compound & symmetry & system & method & remark & result \\
\hline
acetic acid adsorbed on GaN(10-10), with one NH2 on each top Ga and one H on each top N & - & coverage 1.01 per nm², reacted: split into C2H3O2 (unbound) and H (on N), 1 O-H bond opened & ωB97M-V//r2SCAN+rVV10 & not checked against measurements; other products may be lower & reactive adsorption energy from the gas (negative if exothermic) -1.15 eV \\
polar o-phase (Pca21) Hf$_{0.5}$Zr$_{0.5}$O$_2$ (100) film with 6 layers of metal ions and vacuum on both sides & - & polar c axis, alternate Hf and Zr layers, 1 × 2 in-plane cell, bare surfaces, 1 Zn-for-Hf substitution and 1 O vacancy per 51 Å² cell, dopants in the outermost cation plane at the face that had the lower vacuum level before doping & r2SCAN on r2SCAN+rVV10 geometries & not checked against measurements & E$_{sol}$ relative to wurtzite ZnO (taken up) and monoclinic HfO$_2$ (given off) -0.038 eV per Zn; vacuum-level step of the doped film minus that of the undoped film (each as the originally higher-level face minus the other) 0.00 eV \\
Si$_2$H$_6$ decomposition (Si$_2$H$_6$* → 2 SiH$_3$*) on Si-terminated (111) C54-TiSi$_2$ predosed with 10.3 CH$_3$ per nm² & - & periodic surface cell of 1.36 square nanometres & optB88-vdW//rev-vdW-DF2 & the same calculation in rev-vdW-DF2 missed its lab check on clean surfaces' barriers; the layer has a lower arrangement that the search missed; the barrier may be too high, as the path starts above the reactants' lowest state; the surface itself rearranges; the program warned about an electronic state; counts from the reactant's rearranged layer; the top may be too high, as its layer is in a higher form than the reactant's; may include a further rebuilding of the surface; the barrier may be too low, as DFT didn't follow the whole path & E$_a$,app (from the gas-phase reactant) 3.11 eV \\
Ca-Ti co-doped wurtzite Al$_{0.75}$Sc$_{0.25}$N with 8.33% Ca and 8.33% Ti on the cation sites & - & zero pressure, single Al$_{28}$Sc$_{12}$Ti$_4$Ca$_4$N$_{48}$ SQS realization, uniform (no nucleation or domain walls) switching through the layered hexagonal structure & DFT-LDA & not checked against measurements & polarisation switching barrier 47.6 meV per formula unit; end-point energy difference of the switching path (final minus initial) at fixed dopant arrangement 17.8 meV per formula unit; P$_s$ = ΔP/2 along the c axis 103.7 μC/cm² \\
amorphous In-Ga-Zn oxide (In:Ga:Zn = 1:1:4) & - & Ga atom (bonded to 4 O at 1.85 to 1.90 Å), defect-free, quenched sample 5 & HSE06 on r2SCAN geometries & such values missed their lab check; a learned potential made the glass; the sign means little, as η is near 1 & NQCC C_Q for Ga-71 -10.9 MHz \\
HCOO on Ir(211) precovered with C5HF6O2 (hfac) at 1.6 per nm² & - & 1.82 nm² cell, hfac: hexafluoroacetylacetonate & rev-vdW-DF2 & this method missed its lab check on clean surfaces; the clean surface's cell may differ in width & E$_{ads}$ − E$_{ads}$(clean surface), positive if weaker -0.03 eV \\
isolated Ti adatom on clean β-Mo$_2$N(001) & - & - & transition-state theory on rev-vdW-DF2 & the same calculation in r2SCAN+rVV10 missed its lab check on barriers & site-to-site jump frequency per path along the easiest direction at 25 °C 4100 s⁻¹; site-to-site jump frequency per path along the easiest direction at 100 °C 270000 s⁻¹; site-to-site jump frequency per path along the easiest direction at 250 °C 3.1e+07 s⁻¹; site-to-site jump frequency per path along the easiest direction at 400 °C 4.3e+08 s⁻¹ \\
single Au adatom on hydroxylated α-Al$_2$O$_3$(0001), with 15.3 bridging OH per nm² & - & - & r2SCAN+rVV10 & this method missed its lab check on barriers & lowest hopping diffusion barrier 0.440 eV; hopping barrier in the direction with the second-lowest diffusion barrier 0.643 eV \\
HfZrO$_4$ & #7 & Y replacing Hf neighboring a H interstitial, polar orthorhombic phase, alternating Hf/Zr (001) layers, charge state 0 & DFT (r2SCAN) & such values missed their lab check & initial-state shift in O 1s core-electron binding energy (ΔCEBE) from its perfect-crystal value, for a single atom 3.1 Å from the defect center -0.03 eV; initial-state shift in O 1s core-electron binding energy (ΔCEBE) from its perfect-crystal value, for a single atom 3.2 Å from the defect center -0.01 eV; initial-state O 1s BE shift vs. pristine bulk (one atom at 3.4 Å from the defect center, lower-valued of 2 distinct environments there) -0.20 eV; O 1s BE shift vs. defect-free bulk in the initial-state approximation (single atom 3.4 Å from the defect centre, higher-valued of 2 environments at this distance) -0.13 eV; initial-state shift in O 1s core-electron binding energy (ΔCEBE) from its perfect-crystal value, for a single atom 3.5 Å from the defect center 0.02 eV; initial-state shift in O 1s core-electron binding energy (ΔCEBE) from its perfect-crystal value, for a single atom 4.7 Å from the defect center 0.18 eV \\
amorphous In-Ga-O with In:Ga = 1:5 & - & In atom (bonded to 6 O; 2.81 Å from the defect) at interstitial H (charge -1; as H on metal; nearest metals Ga at 1.7 Å, In at 1.8 Å, Ga at 2.3 Å, In at 2.8 Å and Ga at 3.6 Å) & DFT (r2SCAN) & not checked against measurements; a learned potential made the glass; usually not the lowest form at this charge; without the cell's charged background, about 0.2 eV higher per unit of positive charge; with the core hole its sign may differ & initial-state contribution to the In 1s binding energy shift from the average over In atoms in the defect-free film 0.25 eV; initial-state ΔBE(In 1s) vs. the same atom without the defect -0.01 eV \\
Rh & #225 & decohesion at a (111) layer of interstitial carbon atoms, 4.0 C atoms/nm² (1 per 4 primitive surface cells), charge-neutral supercell, cleaved between atomic layers 2.19 Å apart & DFT (r2SCAN) & r2SCAN probably overstates the clean faces' magnetism & energy per unit area to pull the two half-crystals rigidly apart by 0.25 Å 0.429 J m-2; energy per unit area to pull the two half-crystals rigidly apart by 0.45 Å 1.078 J m-2; energy per unit area to pull the two half-crystals rigidly apart by 0.49 Å 1.216 J m-2; energy per unit area to pull the two half-crystals rigidly apart by 0.65 Å 1.760 J m-2; energy per unit area to pull the two half-crystals rigidly apart by 0.9 Å 2.511 J m-2; energy per unit area to pull the two half-crystals rigidly apart by 1.4 Å 3.484 J m-2 \\
the reaction HI* → H* + I* on Mo(110) precovered with 4.5 N(CH3)2 per nm² & - & 1.12 nm² cell & rev-vdW-DF2 & this method missed its lab check on clean surfaces' barriers; the layer rearranges into a higher form than its reference, and a lower one may exist; any barrier to entering the layer is left out; the saddle is mainly another motion than the bond's breaking & E$_a$,app (from the gas-phase reactant) -0.17 eV \\
monoclinic HfO$_2$ & - & Cd replacing Hf, charge 0, atom: O with 1 O at 1.49 Å and 2 Hf at 2.11 to 2.28 Å, 3.0 Å from the defect & PBEsol ΔSCF on r2SCAN geometries & such values missed their lab check; less sure, as charge may have moved towards the hole & O 1s BE shift referenced to the same crystallographic site in the pristine host 2.49 eV; O 1s XPS chemical shift vs. the mean of all oxygen sites in the defect-free crystal 2.25 eV \\
a 6-layer stack of BN in Ab Bc Ab Bc Ca Bc stacking & - & sites lettered from the bottom, anions in capitals & rev-vdW-DF2 & not checked against measurements & energy of the valence band top measured from the vacuum level above -5.896 eV; conduction band edge with respect to the vacuum level above the slab -1.763 eV \\
bixbyite In$_2$O$_3$ & #206 & Cr replacing In, 1×10²⁰ uncharged defects per cm³ on C2 indium positions, spin state with 2S = 3 & PBEsol (partly with r2SCAN force constants) + T-matrix and Boltzmann transport & the same calculation in r2SCAN missed its lab check; leaves out scattering by the defect's spin or reorientation; sensitive to a small gap between the defect's levels & 200 K lattice thermal conductivity 20.5 W/m·K; 400 K lattice thermal conductivity 8.90 W/m·K; 600 K lattice thermal conductivity 5.95 W/m·K \\
the reaction SiHCl3* → SiCl3* + H* on Ni/Si-terminated NiSi(111) precovered with 1.3 iPr-amd per nm² & - & 1.54 nm² cell, iPr-amd: N,N'-diisopropylacetamidinate & rev-vdW-DF2 & the layer rearranges into a higher form than its reference, and a lower one may exist & Si-H separation at the saddle point for the dissociating bond 1.56 Å; ν$_{imag}$ of the transition state (magnitude, slab frozen) 102 cm⁻¹; Bader charge on the adsorbate in the transition state (net) -0.23 e; E$_{ZPE}$(TS) − E$_{ZPE}$(IS) -0.05 eV \\
amorphous 3:2:1 indium-gallium-zinc oxide & - & O atom (bonded to 3 In and 1 Zn; 2.89 Å from the defect) at interstitial H (charge -1; as H on metal; nearest metals In at 1.8 Å, Ga at 2.4 Å, Ga at 2.9 Å, In at 2.9 Å and Zn at 3.0 Å) & LAK on r2SCAN geometries & such values missed their lab check; a learned potential made the glass; usually not the lowest form at this charge & ¹⁷O quadrupole coupling C_Q (eQV_zz/h) 4.07 MHz \\
Co-for-Cu substitution at the Al-terminated θ-CuAl$_2$(001) ∥ 2L graphene CSL interface & - & one solute per 1.08 nm² of interface, 3:20 surface-cell match, rotation angle 15°, graphene under 3.5% and -0.4% in-plane strain & RPBE+D4 & not checked against measurements; an idealized interface, with no sites tried inside the graphene; its dispersion energy is unsure; its electronic state is unsure & min E$_{seg}$ vs. substitutional solute in bulk CuAl$_2$ (E$_{seg}$ < 0: segregation favored) -0.12 eV \\
zinc-blende ZnS & - & Si interstitial & G0W0 from r2SCAN + r2SCAN relaxation energies & a lower state may be missing; the host's gap may be too narrow; not converged with the cell's size; not checked against measurements & acceptor ionization energy (-/0) 3.18 eV \\
alpha-quartz SiO$_2$(0001) carrying 9.7 geminal silanols per square nanometre & - & band of the rock of CH3 bonded to Si (mixed with the antisymmetric Si-C stretch of CH3 bonded to Si; the 2nd highest in wavenumber of 3 such; 2 modes per cell) at the reacting site after the step O-H* + SiMe3(NMe2) → O-SiMe3* + HNMe2, slab model with a cell area of 1.4 nm² & r2SCAN+rVV10 & such values missed their lab check in r2SCAN+rVV10; the product may have lower forms & harmonic band position averaged over modes with intensities as weights 763 cm⁻¹; harmonic freq. (deuterated, H → D) 622 cm⁻¹ \\
vacancy-compensated Sr-doped Hf$_{0.5}$Zr$_{0.5}$O$_2$ (monoclinic, P21/c) with 6.25% Sr on cation sites and 3.12% vacancies on O sites & - & in-plane cell vectors of the polar phase's (111) plane scaled by 0% biaxial strain, own orientation of lowest energy, one special quasi-random Hf$_{15}$Zr$_{15}$Sr$_2$O$_{62}$ cell & DFT (PBEsol) & not checked against measurements; the monoclinic phase is strongly distorted & energy difference from the polar Pca2_1 film, E − E$_{film}$(Pca2_1) 50.5 meV per formula unit \\
WSe$_2$ & - & Se primary knock-on atom (PKA), 2H polytype, coordinated by 3 W, 150-atom supercell, T = 0 K, r2SCAN+rVV10 lattice parameters, recoil direction about 3° from [10$\bar{1}$0] and 65° from the direction to a bonded neighbor, impact parameter 1.5 Å with the W atom 3.9 Å ahead, single trajectory at a recoil energy of 51.4 eV & r2SCAN molecular dynamics & - & distance between the recoiling atom and its original site 62.08 fs into the recoil 4.64 Å; distance between the recoiling atom and its original site 94.17 fs into the recoil 5.69 Å; distance between the recoiling atom and its original site 140.08 fs into the recoil 6.47 Å; distance between the recoiling atom and its original site 208.18 fs into the recoil 6.96 Å; distance between the recoiling atom and its original site 308.52 fs into the recoil 6.60 Å; distance between the recoiling atom and its original site 464.94 fs into the recoil 6.65 Å \\
Ge(100)-(2×1), with one OH and one H on each dimer, and every OH on the same side of the row & - & etch step (*Ge)2(*GeH)Ge(OH) + HF(g) → (*Ge)2GeF(OH) + *GeH2 (HF breaking the Ge-Ge dimer bond), at the Ge that starts bonded to O at 1.80, Ge at 2.44, Ge at 2.45 and Ge at 2.51 Å, whose 2.51 Å bond breaks, 1.28 nm² cell & transition-state theory on RPBE//r2SCAN+rVV10 & r2SCAN+rVV10 missed its lab check on barriers & log10(r/s⁻¹) for barrier crossing per vacant site from the gas at 1 Torr and 250 °C -8.1; log10(r/s⁻¹) for barrier crossing per vacant site from the gas at 1 Torr and 600 °C -3.4; base-10 logarithm of the first-order rate constant in s⁻¹ for reaction of the adsorbed reactant at 25 °C -13.9; base-10 logarithm of the first-order rate constant in s⁻¹ for reaction of the adsorbed reactant at 250 °C -2.1; base-10 logarithm of the first-order rate constant in s⁻¹ for reaction of the adsorbed reactant at 600 °C 4.2 \\
reaction H2* → 2 H* on Al/Cu-terminated η2-CuAl(001) (axes b < c < a) & - & - & harmonic transition-state theory on RPBE//rev-vdW-DF2 & - & log10 of the forward rate coefficient in s⁻¹ at 200 °C 4.7; log10 of the forward rate coefficient in s⁻¹ at 300 °C 5.7; log10 of the forward rate coefficient in s⁻¹ at 400 °C 6.3; log10 of the site-normalized backward rate constant in s⁻¹ at unit coverages, 300 °C 5.8; log₁₀ of the surface reaction probability per collision from the gas phase at 300 °C -6.9 \\
bilayer of GaSe-type GaInSe2 (Se-Ga-In-Se from the bottom) on GaSe-type GaInSe2 (Se-In-Ga-Se from the bottom) in AbbA CbbC stacking & - & site order: bottom to top, uppercase = anion & optB86b-vdW & not checked against measurements; sensitive to the choice of valence shells & energy relative to AbbA BaaB stacking -9.19 meV per unit cell; interlayer spacing d (between the facing atomic planes) 3.066 Å \\
amorphous In-Zn-O with In:Zn = 1:3 & - & O vacancy holding one H (charge 0; with one electron trapped on metals) & LAK on r2SCAN geometries & not checked against measurements; a learned potential made the glass; such forms are almost never the stable ones; most sites may ionize in a larger cell; some sites aren't minima in HSE06 & mean overall electron spin resonance rms line width due to In, Ga and H hyperfine structure across 4 sites 169.3 mT; rms width of the whole ESR spectrum from In, Ga and H hyperfine splittings (smallest of 4 sites) 12.5 mT; maximum standard deviation of the full EPR spectrum due to In, Ga and H hyperfine coupling among 4 sites 483.9 mT; 1σ dispersion across 4 sites of the root-mean-square width of the complete electron paramagnetic resonance spectrum from In, Ga and H hyperfine couplings 213.2 mT \\
Mn substituting for Ni at the Σ3 (111)[1$\bar{1}$0] symmetric tilt boundary in fluorite NiSi$_2$ & - & solute coverage of one atom per 0.88 nm² & DFT (PBEsol) & not checked against measurements & min E$_{seg}$ vs. substitutional solute in bulk NiSi$_2$ (E$_{seg}$ < 0: segregation favored) 1.77 eV \\
ScAl & #221 & suspended (110)-oriented film, 0.48 nm in thickness,, 2-monolayer film, J ∥ [001], 300 K & PBEsol on rescaled r2SCAN geometries & not checked against measurements & G$_{ball}$/W (ΔE$_F$ = -0.2 eV) 3.10 G₀/nm; G$_{ball}$/W (ΔE$_F$ = -0.1 eV) 3.31 G₀/nm; G$_{ball}$/W (ΔE$_F$ = +0.1 eV) 4.04 G₀/nm; G$_{ball}$/W (ΔE$_F$ = +0.2 eV) 3.87 G₀/nm \\
amorphous In-Zn-O with In:Zn = 5:1 & - & In atom (bonded to 5 O; 2.80 Å from the defect) at interstitial H (charge -1; as a hydroxyl; nearest metals In at 2.6 Å, In at 2.8 Å, In at 2.8 Å, In at 2.8 Å and In at 2.8 Å) & DFT (r2SCAN) & such values missed their lab check, which had only other elements; a learned potential made the glass; it may ionize in a larger cell; metals trap two of the electrons, and in HSE06 such forms are almost never as stable as charge +1; includes a lasting rearrangement of the glass & C_Q (e²qQ/h) of ¹¹⁵In -248 MHz; EFG asymmetry parameter η 0.83 \\
clean cubic TaN(100) in a distorted geometry & - & Sn atom (in C6H18N3Sn; bonded to 3 N, and to Ta of the surface) of reacted Sn(NMe2)4 (split into C6H18N3Sn (on Ta) and C2H6N (on Ta)), coverage = 0.65/nm2 & PBEsol ΔSCF on r2SCAN+rVV10 geometries & not checked against measurements; the thin slab distorts; the surface is metastable, as it has a lower form; the slab is probably too thin, so it may be 0.4 eV off; other products may be lower & core-level Sn 3d5/2 binding-energy shift (relative to Sn bonded to 4 N in gaseous Sn(NMe2)4, after adding the adsorbate-free surface's work function) -1.54 eV \\
a shorted capacitor of wurtzite Al0.86Sc0.14N (0001) between Al(111) electrodes & - & 8 cation planes thick, ordered alloy with zigzag chains of the rarer cation, fcc Al strained to fit the film, abrupt single-domain model & r2SCAN+rVV10 & not checked against measurements; an electrode reconstructed & through-thickness electric field in the film (positive along P, negative against it) 1.5 MV/cm \\
reaction Al(N(CH3)2)3* → Al(N(CH3)2)2* + N(CH3)2* on Al-terminated θ-CuAl2(001) precovered with 8.2 Cl per nm² & - & periodic surface cell of 1.83 square nanometres & harmonic transition-state theory on r2SCAN+rVV10//rev-vdW-DF2 & the same calculation in rev-vdW-DF2 missed its lab check on clean surfaces' barriers; the surface itself rearranges; the layer rearranges into a higher form than its reference, and a lower one may exist; getting through the layer probably has a higher barrier; only an estimate, as no saddle converged; may be too fast, as any rise to the separated fragments isn't counted & log10 of the forward rate coefficient in s⁻¹ at 200 °C -5.5; log10 of the forward rate coefficient in s⁻¹ at 300 °C -3.1; log10 of the forward rate coefficient in s⁻¹ at 400 °C -1.5; log10 of the reactive sticking probability at 300 °C, assuming no blocking by the layer -14.2 \\